First-principles data

Within HSE06 ΔSCF on r²SCAN geometries, a Ga atom (neighbours O at 1.83, 1.84 and 1.86 Å; H at 1.63 Å; nearest metal Zn at 3.10 Å; 1.63 Å from the defect) at an O vacancy holding one H (charge -1; as H on metal; the missing O was bonded to 1 In, 1 Ga and 1 Zn; nearest metals Zn at 1.6 Å, Ga at 2.1 Å, In at 2.7 Å, In at 3.6 Å and In at 3.7 Å) in a-InGaZnO₄ (low density, 5.24 g/cc) (remark: not checked against measurements; a learned potential made the glass; metals trap two of the electrons, and in HSE06 such forms are almost never as stable as charge +1; includes a lasting rearrangement of the glass; without the cell's charged background, about 0.2 eV higher per unit of positive charge) is found to have a gallium 2p core-level binding energy minus its mean value in the film without defects of 0.58 eV.
The etch step (*O)3SiF + HCl(g) → (*O)2SiClF + *OH (HCl breaking the Si-O back bond) on silanol-terminated alpha-cristobalite SiO₂ (101) surface, 4.9 OH nm⁻², all single silanols (1.63 nm² cell) was studied in RPBE//r²SCAN+rVV10 (remark: r2SCAN+rVV10 missed its lab check on barriers), where its activation energy from the adsorbed state equals 1.62 eV, its energy of the transition state relative to the isolated reactants equals 1.45 eV and its energy barrier for the back reaction equals 0.06 eV.